According to RPBE ΔSCF on r²SCAN+rVV10 geometries, a surface Ta atom (bonded to 5 N, and to Mo of the adsorbate; 0.5 Å below the adsorbate-free surface's top heavy atom) beside the adsorbed product of the step MoO2Cl2 → MoO2Cl* + Cl* on uncovered, distorted (100) face of TaN in its cubic phase (adsorbed at a surface density of 0.65 × 10¹⁴ per cm²) (remark: its lab check passed, but had no case like this; the thin slab distorts; the surface is metastable, as it has a lower form; the program warned about the relaxation's electronic state; the slab is probably too thin, so it may be 0.4 eV off; the product may have lower forms) has a core-level Ta 4f7/2 binding-energy shift (relative to the substrate's own line) of -0.55 eV.

At the RPBE on rescaled rev-vdW-DF2 geometries level, Pd in place of one Rh atom 0.5 Å below the Si-terminated MnP-type RhSi(011) surface (axes b < a < c) (remark: the same calculation in rev-vdW-DF2 missed its lab check on pure metals) shows a substitution energy (Pd taken from solid Pd, Rh returned to solid Rh) of 0.23 eV and a segregation energy (from the like site 3.3 Å deep, negative if this site is favored) of -0.19 eV.

According to r²SCAN, an O atom (bonded to 2 In and 2 Zn; 3.44 Å from the defect) at an O vacancy (charge 0; the missing O was bonded to 4 Zn; nearest metals Zn at 1.4 Å, Zn at 1.6 Å, Zn at 1.7 Å, Zn at 2.3 Å and Zn at 3.1 Å) in a-InZnO (In:Zn = 1:2) (remark: such values missed their lab check; a learned potential made the glass) has a quadrupole coupling C_Q of ¹⁷O of 1.70 MHz and a field-gradient asymmetry η of 0.67.

At the r²SCAN+rVV10 level, tetragonal (P42/nmc) ZrO2 co-doped with 3.12 at.% Sr and 6.25 at.% Ta (cation basis) (stress-free, Zr29Ta2SrO64 SQS supercell, one configuration) (remark: this method missed its lab check) shows an energy relative to the polar Pca21 phase of 21.2 meV per formula unit.

According to HSE, a complex of O-site S and Hf-site Ti (SO–TiHf) in m-HfO2 (lowest-energy structure taken separately for each charge) (remark: not checked against measurements) has a relaxation volume (charge -2, Fermi level at the valence band top) of 5.5 Å³ and a relaxation volume (charge -2, Fermi level at the conduction band bottom) of 5.4 Å³.

At the transition-state theory on PBEsol with r²SCAN+rVV10's prefactor level, Hf_1 on Rh(100) (remark: the same calculation in r2SCAN+rVV10 missed its lab check on barriers) shows a rate per path of hopping in the easiest direction (25 °C) of 1.3e-05 s⁻¹, a rate per path of hopping in the easiest direction (100 °C) of 0.036 s⁻¹, a rate per path of hopping in the easiest direction (250 °C) of 300 s⁻¹ and a rate per path of hopping in the easiest direction (400 °C) of 45000 s⁻¹.

According to rev-vdW-DF2, SiH3SiHSiH3 adsorbed at Ni/Si-terminated NiSi(111) with 1.3 nm⁻² of pre-adsorbed iPr-amd (1.54 nm² cell, iPr-amd: N,N'-diisopropylacetamidinate) (remark: an adsorbed state may be short-lived) has a shortest bond from adsorbate Si to surface Si of 2.37 Å, a longest Si-H bond length within the adsorbate of 1.51 Å and a Si-Si bond length within the adsorbate of 2.36 Å.

At the optB88-vdW//rev-vdW-DF2 level, the elementary step SiHI3* → SiHI2* + I* on the Si-terminated (210) surface of HfSi (cell with b < c < a) (remark: the same calculation in rev-vdW-DF2 missed its lab check; an adsorbate has partly split; it probably has a faster way to split; further bonds break past the saddle) shows an activation barrier from the adsorbed reactant of 0.03 eV.

According to HSE, Zn-site Pb (PbZn) in magnesium zinc selenide MgZnSe2 (P-4m2, #115) (ordered alloy) has a zero phonon line (electron capture at charge +1) of 1.88 eV, a relaxation energy (electron capture at charge +1) of 0.38 eV, a mean phonon energy (electron capture at charge +1) of 27 meV, a lower bound on the Huang Rhys factor (electron capture at charge +1) of 14.2, a classical barrier to nonradiative capture (electron capture at charge +1) of 1.47 eV and an emission peak if radiative (electron capture at charge +1) of 1.50 eV.

At the r²SCAN+rVV10//rev-vdW-DF2 level, CHCN* on Co/Si-terminated CoSi2(110) (remark: the same calculation in rev-vdW-DF2 missed its lab check) shows a formation energy (against CH4(g), NH3(g) and H2(g)) of 3.31 eV.

At the r²SCAN+rVV10 level, the band of the umbrella of CH3 bonded to O (2 modes per cell) at the reacting site after the step O-H* + O-Hf(OMe)3* → (O)2Hf(OMe)2* + MeOH (earlier: Hf(OMe)4 monomer binds at O-H and loses OMe as MeOH) on amorphous SiO2 with 4.1 OH per nm² (1.5 nm² cell) (remark: not checked against measurements; one small patch, and a learned potential made the glass; the product may have lower forms) shows an infrared intensity (per cell, field normal to the surface) of 1.6 km/mol.

According to DD-PBE0 on HSE06 geometries, a complex of substitutional Ga and interstitial Cr (Ga_Si–Cr_i) in Si (charge +1, spin 2, about Cs symmetry, nucleus: Si with 3 Si at 2.35 to 2.38 Å, 1 Ga at 2.53 Å and 1 Cr at 2.66 Å, 2.66 Å from the atom with the most spin, mean of 2 alike) has a net spin on the atom (in its Voronoi cell) of 0.015 electrons.

According to r²SCAN, a free-standing [110] NW (diameter 0.8 nm) of intermetallic Al2Sc (Fd-3m, #227) (modeled as a periodic Al10Sc5 cell of 15 atoms) (remark: not checked against measurements; magnetic here, unlike the bulk, perhaps spuriously) has an excess energy over the bulk crystal (0 K) of 0.929 eV/atom and an excess energy per nominal surface area (0 K) of 1.66 J/m².

According to rev-vdW-DF2, the dissociation of adsorbed CH2CHN(CH2)CH2 into adsorbed CH2CHNCH2 and CH2 on the Al-terminated Ni2Al3(10-11) surface (remark: this method missed its lab check) has an activation barrier from the adsorbed reactant of 1.62 eV.

At the r²SCAN on HSE06 geometries level, Ti-site Tc (TcTi) in rutile (TiO2) (charge -1, spin 1, about D2h symmetry, nucleus: Ti with 6 O at 1.86 to 2.05 Å, 2.84 Å from the atom with the most spin, mean of 2 alike) (remark: hardly checked against measurements for such a metal; much of the isotropic part may be the PAW potential's error; the orbital term is left out, and may be large; in a test radical the isotropic part was over 25% off the all-electron value) shows an isotropic ⁴⁷Ti hyperfine coupling a of -0.84 MHz.

At the HISS level, Co on Al's site in alpha-Al2O3 (R-3c) (net spin 0 μB at charge 0 and 1 μB at charge -1, in a metastable form at charge -1) (remark: a lower electronic state was found; such barriers missed their lab check, and real ones can be far lower) shows a Marcus capture barrier (electron capture at charge 0) of 2.09 eV, a classical capture barrier from the configuration-coordinate curves (hole capture at charge -1) of 1.20 eV and a Marcus capture barrier (hole capture at charge -1) of 1.02 eV.

According to r²SCAN, a complex of Zn-site Cu and Zn-site Si (CuZn–SiZn) in zinc oxide ZnO (charge +1, C1 symmetry, atom: the defect's Si, with 4 O as neighbours) has a single-atom (Einstein) wavenumber (stiffest axis, with all other atoms held) of 656 cm-1, a single-atom (Einstein) wavenumber (middle axis, with all other atoms held) of 607 cm-1 and a single-atom (Einstein) wavenumber (softest axis, with all other atoms held) of 596 cm-1.

At the optB88-vdW on rev-vdW-DF2 geometries level, an ordered monolayer of the alcohol C10H5F17O (R-OH → RO* + ½ H2, R = 1H,1H,2H,2H-perfluorodecyl) on bare Ag(111) (2.32 molecules per nm², 1 per cell) (remark: not checked against measurements; noisy by about 0.05 eV) shows a work function of the uncoated surface of 4.78 eV.

At the r²SCAN level, an In atom (bonded to 6 O; 2.69 Å from the defect) at interstitial H (charge -1; as a hydroxyl; nearest metals Zn at 2.6 Å, In at 2.7 Å, Ga at 2.8 Å, In at 2.9 Å and In at 2.9 Å) in amorphous In-Ga-Zn oxide (In:Ga:Zn = 5:1:6) (remark: not checked against measurements; a learned potential made the glass; it may ionize in a larger cell; metals trap two of the electrons, and in HSE06 such forms are almost never as stable as charge +1; without the cell's charged background, about 0.2 eV higher per unit of positive charge; with the core hole its sign may differ) shows an initial-state In 1s binding-energy shift (relative to its element's mean in the defect-free film) of -0.04 eV and an initial-state In 1s binding-energy shift (relative to the same atom without the defect) of 0.10 eV.

According to r²SCAN+rVV10, the reaction Si-O + NH3 → Si-NH2 + H-O of one molecule with one Si-O bond in amorphous TiSi2O6 (at one 1.64 Å bond picked for a low transition state, with the attacked Si bonded to 4 O, and the leaving O to 1 Si and 1 Ti at an angle of 140° to the bond) (remark: not checked against measurements; a learned potential made the glass; other bonds change too; the search is unsure in glasses with a metal) has an energy of the molecule beside the bond before it reacts (relative to the free gas and the empty glass) of -1.21 eV.

At the RPBE//rev-vdW-DF2 level, the reaction Ir(cod)(Cp)* → Ir(cod)* + (Cp)* on Ir(211) (cod: 1,5-cyclooctadiene) (remark: this method puts whole depositions too far uphill; an adsorbate's ring lies on the surface, and has nearly left its metal) shows a reaction energy (each species adsorbed separately) of -1.98 eV.

At the PBEsol at r²SCAN's lattice level, a complex of Si-site Al and interstitial O (Al_Si–O_i) in 4H-SiC (4H polytype, charge 0, Cs symmetry, local vibrational mode: the highest of 2, mainly a stretch of C-O) shows a harmonic wavenumber of 1226 cm-1.

According to HSE06 on r²SCAN geometries, an O atom (bonded to 3 Ga at 1.80 to 2.01 Å) (the higher in coupling of 2 such) in amorphous Ga-Zn oxide (Ga:Zn = 5:1) (defect-free, quenched sample 6) (remark: such values missed their lab check; a learned potential made the glass) has a quadrupole coupling C_Q of ¹⁷O of 5.94 MHz.

At the harmonic transition-state theory on rev-vdW-DF2 level, the reaction Cu(hfac)(cod)* + H* → Cu(cod)* + Hhfac* on Al/Cu-terminated η2-CuAl(001) (axes b < c < a) (Hhfac: hexafluoroacetylacetone (enol), cod: 1,5-cyclooctadiene, hfac: hexafluoroacetylacetonate) (remark: this method missed its lab check on barriers; a lower path, on which other bonds change too, may exist; the path's real top is probably higher; probably too high; only an estimate, as no saddle converged) shows a log10 of the backward rate constant in s⁻¹ (300 °C, per site at unit coverages) of -0.3.

According to PBEsol on HSE06 geometries, As on Ga's site in zinc-blende GaP (F-43m) (charge -1, spin 1/2, about C3v symmetry, nucleus: P with 4 Ga at 2.36 Å, 5.91 Å from the atom with the most spin, mean of 6 alike) (remark: a mean over unlike nuclei or directions) has a net spin on the atom (in its Voronoi cell) of 0.006 electrons.

At the HSE level, an O atom (bonded to 1 H at 0.96 Å, 1 Zn at 1.96 Å and 2 In at 2.20 to 2.36 Å; bonded to the added H; 3.1 Å into the amorphous InGaZnO4 from the interface) at an O vacancy with added H (charge +3; 2.1 Å into the amorphous InGaZnO4 from the interface) in a stack of amorphous InGaZnO4 capped with amorphous Al2O3 (remark: one small model of the interface; includes a wider rearrangement of the stack; an unsure alignment; atoms move off their sites; the passivant doesn't stay bonded at the defect) shows an intrinsic-atomic-orbital (IAO) charge of O (ground state) of -0.85 e.

At the HSE level, a single germanium vacancy near the boundary between SiO2 and (001) Si0.5Ge0.5 pseudomorphically strained to silicon (9.1 Å deep in Si0.5Ge0.5 from interface 2, site coordinated by 2 Ge and 2 Si) (remark: one site in one model; a nearby site is lower; a lower state of another sort isn't counted; not converged with the cell's size; this method missed its lab check) shows an effective correlation energy U (charge -1) of 0.35 eV, an effective correlation energy U (charge -2) of 0.50 eV and an effective correlation energy U (charge -3) of 0.29 eV.

According to LC-ωPBE-D3(BJ)/SMD//B3LYP-D4, H3PO4-induced splitting of Si(OSiH3)F2-OSiH3 (SiO2 model cluster) at its Si–O bond under aqueous conditions (plus 4 explicit H2O, etchant conc. 1 M, proceeding associatively) (remark: this method missed its lab check; the change with temperature is unreliable) has a log10 of the Eyring rate per bond in s⁻¹ (80 °C, 1 mol/L of etchant) of 2.9 and a log10 of the Eyring rate per bond in s⁻¹ (160 °C, 1 mol/L of etchant) of 2.8.

At the r²SCAN on HSE06 geometries level, a complex of Ga-site Ca and O-site Cl (CaGa–ClO) in β-Ga2O3 (C2/m, #12) (charge +2, spin 1, on the Ga site with 4 O at a mean 1.84 Å and the O site with 3 Ga at a mean 1.91 Å, about C1 symmetry, nucleus: O with 3 Ga at 1.89 to 2.04 Å, 5.38 Å from the atom with the most spin) (remark: in a test radical the isotropic part was over 25% off the all-electron value) shows an isotropic ¹⁷O hyperfine coupling a of -39.5 MHz and an axial ¹⁷O hyperfine coupling b (A∥ = a + 2b) of -41.9 MHz.

According to LAK ΔSCF on r²SCAN geometries, a hydroxyl's O at interstitial H (charge -1; with two electrons trapped on metals) in amorphous mixed oxide of indium, gallium and zinc in the atomic proportions 2:2:1 (remark: a learned potential made the glass; without the cell's charged background, about 0.2 eV higher per unit of positive charge; some sites may ionize in a larger cell; some sites aren't minima in HSE06; some sites include a lasting rearrangement of the glass; most sites are probably less stable than at charge +1) has a core-level O 1s binding-energy shift (relative to its element's mean in the defect-free film, mean over 33 sites) of 1.09 eV, a core-level O 1s binding-energy shift (relative to its element's mean in the defect-free film, lowest of 33 sites) of 0.13 eV, a core-level O 1s binding-energy shift (relative to its element's mean in the defect-free film, highest of 33 sites) of 2.29 eV and a core-level O 1s binding-energy shift (relative to its element's mean in the defect-free film, mean over the 5 sites where it's bonded to 2 In) of 0.64 eV.

At the PBE0-D3(BJ)//ωB97X-D3(BJ) level, the gas-phase ligand exchange CrO2Cl2 + SiH3N(CH3)2 → CrO2(N(CH3)2)Cl + SiH3Cl (remark: not checked against measurements) shows a reaction enthalpy at 298 K of -69.2 kJ/mol.

At the PBEsol + harmonic transition-state theory on rescaled r²SCAN geometries and vibrations level, O migration by the interstitial mechanism in Mo2C (Pbcn) (in the fastest direction, along [001], under 1 bar each of H2O and H2, as if the solution stayed dilute and no compound formed) (remark: not checked against measurements; the lowest interstitial has a host atom off its site, which may take a high barrier to reach; in the undisturbed crystal it would dissolve less, bind to vacancies more strongly and perhaps move faster; reaching this path from the most stable site may cost more) shows a log10 of the permeability in atoms/(m s) (100 °C) of -20.1, a log10 of the permeability in atoms/(m s) (400 °C) of -2.3 and a log10 of the permeability in atoms/(m s) (800 °C) of 6.1.